crystal  space group  method  result
InCrTe2  No. 166  r2SCAN+rVV10  average Bader volume per In atom 24.3 Å3; average Bader volume per Cr atom 13.5 Å3; average Bader volume per Te atom 34.5 Å3
C20H14F4I2N4O2  No. 2  r2SCAN+rVV10  average Bader volume per C atom 9.5 Å3; average Bader volume per H atom 5.9 Å3; average Bader volume per O atom 18.1 Å3; average Bader volume per N atom 14.6 Å3; average Bader volume per I atom 41.7 Å3; average Bader volume per F atom 16.1 Å3
Sc2AuGa  No. 123  DFT-r2SCAN  average Bader volume per Sc atom 11.5 Å3; average Bader volume per Au atom 28.8 Å3; average Bader volume per Ga atom 24.9 Å3
Ba3P2S8  No. 166  r2SCAN+rVV10  average Bader volume per Ba atom 26.5 Å3; average Bader volume per P atom 9.5 Å3; average Bader volume per S atom 28.4 Å3
Y2ScZrSb2  Immm  r2SCAN+rVV10  average Bader volume per Y atom 18.3 Å3; average Bader volume per Sc atom 14.0 Å3; average Bader volume per Zr atom 24.3 Å3; average Bader volume per Sb atom 39.0 Å3
La6MoO12  No. 148  DFT-r2SCAN  average Bader volume per La atom 18.9 Å3; average Bader volume per Mo atom 8.8 Å3; average Bader volume per O atom 15.1 Å3
Fe2VO4  No. 12  r2SCAN+U  average Bader volume per Fe atom 9.3 Å3; average Bader volume per V atom 7.7 Å3; average Bader volume per O atom 12.2 Å3
Y3MgAg2  No. 123  DFT-r2SCAN  average Bader volume per Y atom 19.3 Å3; average Bader volume per Mg atom 28.5 Å3; average Bader volume per Ag atom 32.3 Å3
Sr2La2CuTi3O12  No. 123  r2SCAN+U  average Bader volume per Sr atom 17.3 Å3; average Bader volume per La atom 17.3 Å3; average Bader volume per Cu atom 9.1 Å3; average Bader volume per Ti atom 6.7 Å3; average Bader volume per O atom 12.9 Å3
La4AuGeO  No. 63  DFT-r2SCAN  average Bader volume per La atom 24.7 Å3; average Bader volume per Au atom 39.6 Å3; average Bader volume per Ge atom 38.5 Å3; average Bader volume per O atom 13.0 Å3
MgIr3B  No. 166  DFT-r2SCAN  average Bader volume per Mg atom 5.6 Å3; average Bader volume per Ir atom 19.2 Å3; average Bader volume per B atom 5.8 Å3
Ni4Rh3Cu  I4/mmm  DFT-r2SCAN  average Bader volume per Ni atom 10.7 Å3; average Bader volume per Rh atom 14.5 Å3; average Bader volume per Cu atom 10.9 Å3
Ca2RhSbO6  No. 14  DFT-r2SCAN  average Bader volume per Ca atom 11.2 Å3; average Bader volume per Rh atom 12.0 Å3; average Bader volume per Sb atom 8.9 Å3; average Bader volume per O atom 12.4 Å3
K2U2TiSe6  No. 12  r2SCAN+rVV10  average Bader volume per K atom 22.1 Å3; average Bader volume per U atom 21.2 Å3; average Bader volume per Ti atom 11.6 Å3; average Bader volume per Se atom 37.2 Å3
Sc2HfAlN  No. 123  DFT-r2SCAN  average Bader volume per Sc atom 11.5 Å3; average Bader volume per Hf atom 18.1 Å3; average Bader volume per Al atom 30.2 Å3; average Bader volume per N atom 13.2 Å3
Ni3Cu  No. 139  DFT-r2SCAN  average Bader volume per Ni atom 10.8 Å3; average Bader volume per Cu atom 10.5 Å3
La2AgAl7  No. 99  DFT-r2SCAN  average Bader volume per La atom 23.7 Å3; average Bader volume per Ag atom 30.0 Å3; average Bader volume per Al atom 19.1 Å3
NaMg2AlF8  No. 65  DFT-r2SCAN  average Bader volume per Na atom 7.3 Å3; average Bader volume per Mg atom 4.6 Å3; average Bader volume per Al atom 3.1 Å3; average Bader volume per F atom 14.1 Å3
Mg(CH2N5)2·4H2O  No. 2  r2SCAN+rVV10  average Bader volume per Mg atom 4.7 Å3; average Bader volume per C atom 5.0 Å3; average Bader volume per O atom 18.0 Å3; average Bader volume per N atom 13.2 Å3; average Bader volume per H atom 2.2 Å3
CaY4In5  No. 123  DFT-r2SCAN  average Bader volume per Ca atom 15.3 Å3; average Bader volume per Y atom 18.6 Å3; average Bader volume per In atom 35.7 Å3
ErZnIn  No. 194  DFT-r2SCAN  average Bader volume per Er atom 17.8 Å3; average Bader volume per Zn atom 20.1 Å3; average Bader volume per In atom 27.7 Å3
LaNi2AsP  No. 129  DFT-r2SCAN  average Bader volume per La atom 19.6 Å3; average Bader volume per Ni atom 12.6 Å3; average Bader volume per As atom 17.8 Å3; average Bader volume per P atom 18.3 Å3
CsVSeS2  No. 2  r2SCAN+rVV10  average Bader volume per Cs atom 36.9 Å3; average Bader volume per V atom 9.7 Å3; average Bader volume per Se atom 32.0 Å3; average Bader volume per S atom 30.3 Å3
Ca2TiVO6  P21/m  r2SCAN+U  average Bader volume per Ca atom 11.2 Å3; average Bader volume per Ti atom 6.7 Å3; average Bader volume per V atom 6.7 Å3; average Bader volume per O atom 12.3 Å3